| Crystal | Case | Theory | Remark | Hirshfeld moment of Mn [μB] | Net spin moment [μB] |
|---|---|---|---|---|---|
| one Mn atom on free-standing graphene with a six-atom hole (one ring) whose 6 rim atoms each carry one F | at the transition state for passing through | r²SCAN+rVV10 | the spin state depends on the k-mesh; the top is a crossing of two electronic states | 5.03 | 5.14 |